Computed values

* clean (110) facet of NiAl, ordered monolayer of the phosphonic acid C10H6F17O3P (R-PO(OH)2 → RPO3* + H2, R = 1H,1H,2H,2H-perfluorodecyl), coverage 2.89 molecules nm⁻², 1 per surface cell: rev-vdW-DF2 number of gauche bonds in the tails 0 per cell, mean number of bonds to the surface 4 per molecule, mean bond length from the molecule's O to the surface's Al 1.90 Å, bond length from the molecule's O to the surface's Ni 2.06 Å